{"formula": "trigonal Nb1 Se2 Te2 W1", "sg": "P3m1", "case": "neutral W-on-Nb antisite defect, 24-atom supercell, referenced to the pure elements", "xc": "optB88-vdW", "remark": "doubtful: it includes the strain energy of another functional's geometry", "energy of formation [eV]": 0.9}
{"formula": "InN (indium mononitride)", "case": "C dopant on a N site, 12.5% C substitution", "xc": "revPBE+D3(BJ)", "remark": "doubtful", "M_tot per cell [μ_B]": 0.264, "maximum atom-resolved spin moment [μ_B]": 0.121}
{"formula": "WGe2SiO8", "sg": "Cmm2", "case": "neutral O vacancy (site 3 of 4), 24-atom cell, from the pure elements", "xc": "PBE", "remark": "doubtful: it includes the strain energy of another functional's geometry", "energy of formation [eV]": 4.4}
{"formula": "rhombohedral Bi2 Se1 Te2", "sg": "R-3m", "case": "2D sheet, number of layers: 2", "xc": "PBE+D3(BJ)", "IP [eV]": 5.0}
{"formula": "(100)-oriented orthorhombic Si4 Ta1 W1 surface", "sg": "Cmmm", "case": "6.9 Å thick layer", "xc": "PBEsol", "density of electronic states g(E) within roughly 0.2 eV on either side of the Fermi level [states/eV per atom]": 0.725}
{"formula": "(11-20)-oriented rhombohedral Cd1 Pb1 S1 Se1 surface", "sg": "R3m", "case": "10.4 Å thick layer", "xc": "r²SCAN+rVV10", "γ_surf [J m⁻²]": 0.4}
{"formula": "dhcp cobalt metal", "xc": "r2SCAN", "density of electronic states g(E) within roughly 0.4 eV on either side of the Fermi level [states/eV per atom]": 0.794, "spin polarization around the Fermi energy [%]": -67.88, "maximum atom-resolved spin moment [μ_B]": 1.843, "expt.": "Co (phase not stated): ordered moment = 1.71 μB (for Co, spin moment, 3d plus 4s, neutron diffraction)"}
{"formula": "rutile-type iridium(IV) oxide", "case": "neutral Ir-site vacancy, calculated in a cell of 24 atoms", "xc": "r2SCAN", "average nearest-neighbor outward relaxation at the defect site [angstrom]": 0.111, "largest displacement of a host atom [angstrom]": 0.152}
{"formula": "2H-niobium(IV) sulfide", "case": "2D sheet, thickness 1 layer", "xc": "LDA", "remark": "doubtful: it includes the strain energy of another functional's geometry", "formation energy [eV per atom]": -1.2}
{"formula": "(010)-oriented orthorhombic Co1 Ir1 Si2 surface", "sg": "Pmc21", "case": "12.4 Å thick layer", "xc": "PBE", "γ_surf [J m⁻²]": 2.7}
{"formula": "(11-20)-oriented WC-type tungsten mononitride surface", "case": "7.1 Å thick layer", "xc": "vdW-DF-C09", "remark": "doubtful: it includes the strain energy of another functional's geometry", "γ_surf [J m⁻²]": 2.6}
{"formula": "Sn2Ge3", "sg": "Cm", "case": "Sb substituting for Ge (site 5 of 6), 5.56% Sb", "xc": "PBEsol", "length of lattice vector a [angstrom]": 14.22, "b-axis lattice constant [angstrom]": 4.304, "c lattice constant [angstrom]": 10.49, "mean dopant–neighbour distance over the 4 closest atoms [angstrom]": 2.833, "volume change per atom [%]": 2.191}
{"formula": "LaPd2Si2", "sg": "I4/mmm", "xc": "PBE", "formation energy [eV per atom]": -0.9}
{"formula": "KIn2Ga2", "sg": "I4/mmm", "case": "neutral Ga-on-In antisite, 25-atom cell", "xc": "PBEsol", "density of electronic states g(E) within roughly 0.4 eV on either side of the Fermi level [states/eV per atom]": 0.312}
{"formula": "SnSiC2", "sg": "P3m1", "case": "neutral C vacancy (site 4 of 6), 36-atom cell, from the pure elements", "xc": "PBEsol", "energy of formation [eV]": -0.1}
{"formula": "(110)-oriented zincblende mercury(II) selenide surface", "case": "15.5 Å thick layer", "xc": "HSE06+D3(BJ)", "E_vac − E_CBM [eV]": 5.1}
{"formula": "NbMoPt4Si6", "sg": "Pm", "case": "Pd substituting for Pt (site 3 of 4), 1 in 8", "xc": "PBEsol", "ΔE_sub [eV]": 0.3}
{"formula": "orthorhombic Hf2 O16 Si4 Sn1 Zr1", "sg": "Immm", "case": "neutral O-site vacancy (site 2 of 5), 24-atom supercell, referenced to the pure elements", "xc": "r²SCAN+rVV10", "energy of formation [eV]": 6.4}
{"formula": "anatase-type tin(IV) oxide", "case": "Nb dopant on a Sn site, substituted fraction x = 1/10", "xc": "PBE", "remark": "doubtful", "ΔE_sub [eV]": -3.4}
{"formula": "(100)-oriented orthorhombic Nb1 O4 Ti1 surface", "sg": "Cmmm", "case": "13.2 Å thick layer", "xc": "r2SCAN", "remark": "doubtful: it includes the strain energy of another functional's geometry", "γ_surf [J m⁻²]": 0.7}
{"formula": "orthorhombic FeSb2 (iron diantimonide)", "sg": "Pnnm", "case": "(010) surface, 9.6 Å thick layer", "xc": "WC", "remark": "doubtful", "density of electronic states g(E) within roughly 0.2 eV on either side of the Fermi level [states/eV per atom]": 0.804}
{"formula": "alpha-PbO", "sg": "P4/nmm", "case": "sheet, 1 layer", "xc": "vdW-DF-C09", "E_vac − E_CBM [eV]": 1.8}
{"formula": "(110)-oriented zincblende SiGe surface", "sg": "F-43m", "case": "film thickness: 3.9 Å, termination: H", "xc": "r2SCAN", "E_vac − E_CBM [eV]": 2.7}
{"formula": "monoclinic Ge1 O4 Si1", "sg": "P21/c", "case": "neutral Si-site vacancy, calculated in a cell of 36 atoms", "xc": "PBEsol", "remark": "doubtful: the moment doesn't fit the electron count, so bands are partly filled on this k-mesh", "calculated width of the largest electronic gap close to E_F [eV]": 2.941, "calculated HOMO-LUMO gap [eV]": 0.000}
{"formula": "Mg4ZnS5", "sg": "C2/m", "case": "(100) surface, 21.2 Å film", "xc": "vdW-DF-cx", "remark": "doubtful: it includes the strain energy of another functional's geometry", "γ_surf [J m⁻²]": 1.5}
{"formula": "(001)-oriented anatase hafnium dioxide surface", "case": "5.3 Å thick layer", "xc": "MACE-MPA-0 (machine-learned potential)", "γ_surf [J m⁻²]": 1.2}
{"formula": "InGaTe5", "sg": "I-4", "case": "(100) surface, 4.0 Å film", "xc": "LDA", "remark": "doubtful: the gap is so narrow that the bands may be crossed or inverted", "calculated lowest direct band-gap energy E_dir [eV]": 0.232}
{"formula": "(11-20)-oriented rhombohedral Co1 Pt1 Si4 surface", "sg": "R-3m", "case": "7.7 Å thick layer", "xc": "rev-vdW-DF2", "density of electronic states g(E) within roughly 0.2 eV on either side of the Fermi level [states/eV per atom]": 0.416}
{"formula": "monoclinic Ge1 O8 Si1 Sn2", "sg": "Pm", "xc": "PBEsol+D3(BJ)", "remark": "doubtful: it includes the strain energy of another functional's geometry", "mixing energy relative to SnSiO4 and SnGeO4 in the Pmn21 structure [meV atom⁻¹]": 2.837}
{"formula": "Y2O3 (yttrium(III) oxide)", "case": "(100) thin film, thickness ≈ 11 Å", "xc": "HSE06@PBE", "calculated band gap E_g [eV]": 5.0}
{"formula": "Si (elemental silicon)", "xc": "GW (G0W0 from PBEsol)", "calculated band gap E_g [eV]": 1.0, "expt.": "band gap = 1.11 eV (300 K)"}
{"formula": "tetragonal La1 Ru1 Si1", "sg": "P4/nmm", "case": "neutral La-site vacancy, 24-atom supercell, referenced to the pure elements", "xc": "PBE", "energy of formation [eV]": 2.9}